Calculated properties

ordered Sn₃Sb₀.₅As₁.₅ in R-3m was studied in r2SCAN+D3(BJ), where its enthalpy of formation equals 0.27 eV/atom.
ScCrBC in Pmmn was studied in DFT-PBE, where its enthalpy of formation equals -0.39 eV/atom.
Within PET-OMat-S (machine-learned potential), W2CuPt in Pmm2 is found to have an enthalpy of formation of 0.04 eV/atom.
HfZr3C4 in Pm-3m was studied in PW91, where its enthalpy of formation equals -0.98 eV/atom.